DFT results

According to DFT-r2SCAN, aluminum-site iron (Fe_Al) in Al2Cu in No. 140 (remark: not checked against measurements) has a solution energy of Fe relative to bulk Fe and bulk Al of 0.77 eV.

According to r²SCAN+rVV10 on r²SCAN geometries, an extra Mo atom in amorphous Nb2O5 (charge +3, Fermi level at mid-gap, mean over cells' lowest sites) (remark: not checked against measurements; a learned potential made the glass) has a solution energy relative to bulk Mo of -2.74 eV and a solution energy relative to a free Mo atom of -8.73 eV.

According to HSE06 on r²SCAN geometries, interstitial Ag in a-Si:H with 10 at.% H (q = +1, midgap Fermi level, mean over the most stable site in each supercell) (remark: not checked against measurements; a learned potential made the glass; the glass settled further in some cells) has a solution energy relative to a free Ag atom of -2.00 eV.

At the DFT-r2SCAN level, iridium-site copper (Cu_Ir) in IrO2 in No. 136 (Δμ_i ≤ 0 and vacancy E_f ≥ 0 as the only bounds on the rich limits, no limits from other compounds) (remark: not checked against measurements; a structure wasn't relaxed in its final electronic state) shows a Cu impurity formation energy in the Ir-rich limit, referenced to bulk Cu of 0.99 eV and a Cu impurity formation energy in the O-rich limit, referenced to bulk Cu of -1.86 eV.

At the DFT-r2SCAN level, an interstitial Mg atom in amorphous hydrogenated silicon nitride, a-SiN:H, containing 20 at.% H (charge state q = 0, lowest-energy site per supercell, averaged over supercells) (remark: not checked against measurements; the glass is a bond-switching model; the guest binds to a flaw of the glass in some cells) shows a solution energy relative to bulk Mg of -0.90 eV and a solution energy relative to a free Mg atom of -2.61 eV.

At the PBEsol on r²SCAN geometries level, an added Li atom in a-Zn2SiO4 (q = +1, midgap Fermi level, mean over the most stable site in each supercell) (remark: not checked against measurements; a learned potential made the glass) shows a solution energy relative to bulk Li of -2.83 eV and a solution energy relative to a free Li atom of -4.51 eV.

At the PBEsol on r²SCAN geometries level, interstitial W in TaN in P-6m2 (remark: not checked against measurements) shows a solution energy of W relative to bulk W of 14.20 eV.

At the HSE06 on r²SCAN geometries level, one Al interstitial in carbon-doped oxide (SiCOH) with one in four bridges being CH2 (q = +1, midgap Fermi level, mean over the most stable site in each supercell) (remark: not checked against measurements; the glass is a bond-switching model) shows a solution energy relative to a free Al atom of -2.56 eV.

According to DFT-r2SCAN, a substitutional molybdenum atom (Mo_Rh) in Rh in No. 225 (remark: not checked against measurements) has a solution energy of Mo relative to bulk Mo of -1.02 eV.

At the DD-PBE0 on r²SCAN geometries level, an extra Ru atom in amorphous Nb2O5 (charge +2, Fermi level at mid-gap, mean over cells' lowest sites) (remark: not checked against measurements; a learned potential made the glass; the glass settled further in some cells) shows a solution energy relative to a free Ru atom of -6.15 eV.

At the r²SCAN+rVV10 on rescaled r²SCAN geometries level, Ar bound to the N vacancy in TiN in No. 225 (Ar neighbors: 6 Ti + 12 N, incl. vacancy formation energy, μ(Ar) from Ar(g), μ(N) from elemental N) (remark: not checked against measurements) shows a solution energy E_sol excluding zero-point energy of 11.27 eV and an impurity solution energy after r2SCAN zero-point correction of 11.32 eV.

At the DFT-r2SCAN level, nitrogen-site ruthenium (Ru_N) in HfN in No. 225 (remark: not checked against measurements) shows a heat of solution of ruthenium (references: bulk Ru, N2) of 7.39 eV.

According to DD-PBE0 on r²SCAN geometries, an added Ru atom in a-HfSiO4 (charge state q = 0, lowest-energy site per supercell, averaged over supercells) (remark: not checked against measurements; a learned potential made the glass) has a solution energy relative to a free Ru atom of -1.77 eV.

According to r²SCAN+rVV10, one Xe atom in non-crystalline SiC hydrogenated to 42 at.% H (cell formula Si40C44H60) (lowest-energy solute site in one amorphous cell, centred 1.5 Å from the nearest atom of the solute-free host, minimum solute–host separation r(Xe–H) = 2.42 Å) (remark: not checked against measurements; the glass is a bond-switching model) has an energy of solution from the gas phase (negative if energetically favourable) of 1.14 eV and a zero-point vibrational energy (ZPVE) correction to the solution energy of 0.02 eV.

According to optB86b-vdW on r²SCAN geometries, zirconium-site tungsten (W_Zr) in ZrN in No. 225 (Δμ_i ≤ 0 and vacancy E_f ≥ 0 as the only bounds on the rich limits, no limits from other compounds) (remark: not checked against measurements) has a W impurity formation energy in the Zr-rich limit, referenced to bulk W of 3.41 eV and a W impurity formation energy in the N-rich limit, referenced to bulk W of 0.59 eV.

According to r²SCAN+rVV10 on rescaled r²SCAN geometries, N bound to the Al vacancy in Al2Pt in No. 225 (N with 4 Al neighbors, one Pt vacates its site to form the antisite Pt_Al, incl. vacancy formation, μ_N from N2(g), μ_Al from pure Al) (remark: not checked against measurements) has a solution energy E_sol excluding zero-point energy of 2.56 eV and an impurity solution energy after r2SCAN zero-point correction of 2.57 eV.

At the HSE06 on r²SCAN geometries level, an added Cu atom in a-ZrSiO4 (q = +1, midgap Fermi level, mean over the most stable site in each supercell) (remark: not checked against measurements; a learned potential made the glass) shows a solution energy relative to a free Cu atom of -3.12 eV.

According to PBEsol on r²SCAN geometries, an interstitial Zn impurity in hydrogenated silicon carbonitride dielectric (amorphous SiCN:H, [H] = 21 at.%) (q = +1, midgap Fermi level, mean over the most stable site in each supercell) (remark: not checked against measurements; the glass is a bond-switching model; the guest binds to a flaw of the glass in some cells; charge or spin leaves the guest in some cells) has a solution energy relative to bulk Zn of 0.97 eV and a solution energy relative to a free Zn atom of -0.61 eV.

According to DFT-r2SCAN, an extra W atom in amorphous Ti37Al27C36 (relaxed from the largest voids, mean over sites) (remark: not checked against measurements; a learned potential made the glass) has a solution energy relative to bulk W of 0.91 eV.

According to RPBE on r²SCAN geometries, an added Na atom in a-Ti42Si8N50 (initially placed in the largest voids and relaxed, averaged over sites) (remark: not checked against measurements; a learned potential made the glass) has a solution energy relative to bulk Na of 0.02 eV.

At the DFT-r2SCAN level, interstitial Ag in Ti2AlC in P63/mmc (remark: not checked against measurements) shows a solution energy of Ag relative to bulk Ag of 1.23 eV.

At the r²SCAN+rVV10 level, one CO2 molecule in a-Si:H (10% H, H12Si108 cell) (lowest-energy solute site in one amorphous cell, centred 2.8 Å from the nearest atom of the solute-free host, minimum solute–host separation r(O–Si) = 2.87 Å) (remark: not checked against measurements; a learned potential made the glass; for the intact gas, which may also react with the glass) shows an energy of solution from the gas phase (negative if energetically favourable) of 0.55 eV and a zero-point vibrational energy (ZPVE) correction to the solution energy of 0.02 eV.

According to r²SCAN+rVV10 on rescaled r²SCAN geometries, Cl bound to the Ir vacancy in AlIr in No. 221 (8 Al and 1 Ir around the Cl atom, energy to form the vacancy counted, Cl2 gas as the Cl source, removed Ir placed in a pure Ir reservoir) (remark: not checked against measurements; the real crystal is probably full of vacancies, unlike this ideal one) has a solution energy E_sol excluding zero-point energy of 4.40 eV and an impurity solution energy after r2SCAN zero-point correction of 4.42 eV.

At the r²SCAN+rVV10 on r²SCAN geometries level, an added Ru atom in a-MgSiO3 (q = +3, midgap Fermi level, mean over the most stable site in each supercell) (remark: not checked against measurements; a learned potential made the glass) shows a solution energy relative to bulk Ru of 4.95 eV and a solution energy relative to a free Ru atom of -1.72 eV.

According to rev-vdW-DF2 on r²SCAN+rVV10 geometries, one triplet O2 molecule in Si42C10O64 model of amorphous silicon oxycarbide containing 9 at.% carbon and no hydrogen (most favorable site in one cell, center to nearest glass atom 3.08 Å before insertion, shortest contact after insertion 3.02 Å for O–O) (remark: not checked against measurements; the glass is a bond-switching model; the search can miss sites where the gas takes an electron or reacts) has an energy of solution from the gas phase (negative if energetically favourable) of -0.25 eV.

According to PBEsol on r²SCAN geometries, molybdenum-site nickel (Ni_Mo) in Mo2C in No. 60 (Δμ_i ≤ 0 and vacancy E_f ≥ 0 as the only bounds on the rich limits, no limits from other compounds) (remark: not checked against measurements) has a Ni impurity formation energy in the Mo-rich limit, referenced to bulk Ni of 1.18 eV and a Ni impurity formation energy in the C-rich limit, referenced to bulk Ni of 0.88 eV.

According to optB86b-vdW on r²SCAN geometries, carbon-site silicon (Si_C) in W2C in No. 162 (lowest-energy inequivalent site) (remark: not checked against measurements) has a solution energy of Si relative to bulk Si and diamond of 3.48 eV.

At the RPBE on r²SCAN geometries level, Mo on Ni's site in NiSi in Pnma (remark: not checked against measurements) shows a solution energy of Mo relative to bulk Mo and bulk Ni of 1.30 eV.

According to RPBE on r²SCAN geometries, an added Mo atom in a-Ti42C17N41 (initially placed in the largest voids and relaxed, averaged over sites) (remark: not checked against measurements; a learned potential made the glass) has a solution energy relative to bulk Mo of 0.84 eV.

At the r²SCAN+rVV10 on r²SCAN geometries level, an extra Zn atom in amorphous SiO2 of low density (charge +1, Fermi level at mid-gap, mean over cells' lowest sites) (remark: not checked against measurements; the glass is a bond-switching model) shows a solution energy relative to bulk Zn of 2.22 eV and a solution energy relative to a free Zn atom of 0.54 eV.

According to RPBE on r²SCAN geometries, Ir on Ti's site in TiAl3 in I4/mmm (rich limits set by the pure elements or spontaneous vacancies, ignoring other compounds) (remark: not checked against measurements) has an Ir impurity formation energy in the Ti-rich limit, referenced to bulk Ir of 0.13 eV and an Ir impurity formation energy in the Al-rich limit, referenced to bulk Ir of -1.43 eV.

According to PBEsol on rescaled r²SCAN geometries, an oxygen interstitial (O_i) in AlCo in No. 221 (most stable position, O coordination: 2 Co + 4 Al, O precursor: H2O, by-product: H2) (remark: not checked against measurements; run without spin, though r2SCAN would give the crystal moments) has a solution energy E_sol excluding zero-point energy of 2.53 eV and an impurity solution energy after r2SCAN zero-point correction of 2.31 eV.